Simulation summary

Task: estimate the r2SCAN+rVV10 result for the etch step (*Si)3Si• + HBr(g) → (*Si)3SiBr + H(g) (the dangling bond taking Br from HBr) on H-terminated Si(111) (one H per surface Si atom) (1.15 nm² supercell).
Answer: Si-Br distance at the transition state (a bond that the reaction forms) 2.37 Å, Br-H distance at the transition state (a bond that the reaction breaks) 1.89 Å and lower bound on the transition state's imaginary frequency 362 cm-1